Calculated properties

- rhombohedral Zr₄C₃P (space group R3̄m): r²SCAN calculated bandgap 0.0 eV
- cubic KPbTa₂O₆ (space group Fm3̄m), +2% uniaxial strain along [110]: HSE calculated bandgap 0.0 eV
- orthorhombic HfZrTaNbSn₂ (space group Aem2): r²SCAN+SOC calculated bandgap 0.0 eV
- Ba5In (space group P4/mmm): HSE calculated bandgap 0.0 eV
- tetragonal Rb₂MoOCl₅ (space group I4mm): HSE calculated bandgap 2.7 eV
- tetragonal Mn₂FePb (space group P4/mmm): LDA calculated bandgap 0.0 eV
- monoclinic C₃H₃BrN₂O₃ (space group P2₁/m), +1% biaxial strain in the (001) plane: HSE06+D3 calculated bandgap 4.3 eV
- rhombohedral Ta₇Co₆ (space group R3̄m), -0.5% biaxial strain in the (0001) plane: GGA-PBEsol calculated bandgap 0.0 eV
- tetragonal SrRhHgGa₂ (space group P4/mmm): PBEsol+DMFT calculated bandgap 0.0 eV
- akimotoite (magnesium metasilicate), +1.5% biaxial strain in the (11-20) plane: HSE calculated bandgap 7.9 eV [experimental value: unstrained MgSiO3 (enstatite, Pbca): band gap 8.8 eV (300 K, normal-incidence specular reflectance)]
- triclinic C₁₄H₁₂Br₄ (space group P1̄), at 1.5 GPa: rVV10 calculated bandgap 2.0 eV
- rhombohedral KNa₂P (space group R3m): GGA-PBEsol (remark: doubtful: the gap is so narrow that the bands may be crossed or inverted) calculated bandgap 0.0 eV
- monoclinic Mn₂FePtNi₈ (space group Cm), +1.6% biaxial strain in the (100) plane: HSE calculated bandgap 0.0 eV
- monoclinic CaMg₅Se₆ (space group C2/m), -0.8% biaxial strain in the (100) plane: HSE calculated bandgap 3.0 eV
- rhombohedral GeAs₂Te₄ (space group R3̄m), +0.5% biaxial strain in the (0001) plane: HSE calculated bandgap 0.4 eV
- tetragonal barium zirconium oxide (space group I4/mcm): N12 calculated bandgap 3.3 eV [experimental value: BaZrO3 (cubic perovskite, Pm-3m): band gap 5.3 eV]